crystal, case, method, remark, ¹¹⁵In NMR quadrupolar coupling parameter C_Q [MHz]
amorphous In-Ga-Zn oxide (In:Ga:Zn = 5:1:3), "In atom (bonded to 5 O at 2.08 to 2.24 Å) (the lower in coupling of 2 such), defect-free, quenched sample 2", HSE06 on r²SCAN geometries, "such values missed their lab check, which had only other elements; a learned potential made the glass; the sign means little, as η is near 1", -289
amorphous phase of In-Ga-Zn-O with 4:1:1 cation stoichiometry, "In atom (bonded to 6 O at 2.14 to 2.28 Å), defect-free, quenched sample 4", HSE06 on r²SCAN geometries, "such values missed their lab check, which had only other elements; a learned potential made the glass; the sign means little, as η is near 1", -167